- amorphous InGaZnO4 of low density (5.24 g/cm³), O atom (bonded to 1 In, 1 Ga and 1 Zn; 3.06 Å from the defect) at an O vacancy holding one H (charge +1; as H on metal; the missing O was bonded to 2 In and 2 Zn; nearest metals In at 2.0 Å, Zn at 2.2 Å, In at 2.2 Å, Zn at 2.3 Å and Ga at 3.4 Å): r2SCAN (remark: not checked against measurements; a learned potential made the glass; without the cell's charged background, about 0.2 eV higher per unit of positive charge; with the core hole its sign may differ) O 1s binding energy shift without final-state effects, relative to the O average in the defect-free film -0.09 eV, initial-state contribution to the O 1s binding energy shift, referenced to the same atom with no defect present -0.04 eV